Simulation summary

bare TiN(100) versus amorphous SiO2 with 4.1 OH per nm², initial uptake of MoCl5 after the inhibitor butanethiol (100 Pa; a layer with a one-molecule gap in each cell wherever it stays), precursor at 10 Pa / transition-state theory on r²SCAN+rVV10 (no better than guessing on published processes) (remark: this method missed its lab check on sticking probabilities; first steps on ideal surfaces, not a film's selectivity; one patch of a glass that a learned potential made; the limits are for a further step that takes 1 s or no time; the slab has a lower form; this approach missed its lab check on selectivity; uptake on SiO2 may be too low; uptake on TiN(100) is rough) / lower limit of log10 of the uptake rate on TiN(100) over that on SiO2 (250 °C) -6.0 / lower limit of log10 of the uptake rate on TiN(100) over that on SiO2 (400 °C) -4.8 / lower limit of log10 of the uptake rate on TiN(100) over that on SiO2 (550 °C) -4.0 / upper limit of log10 of the uptake rate on TiN(100) over that on SiO2 (250 °C) 0.2 / upper limit of log10 of the uptake rate on TiN(100) over that on SiO2 (400 °C) 0.1 / upper limit of log10 of the uptake rate on TiN(100) over that on SiO2 (550 °C) 0.0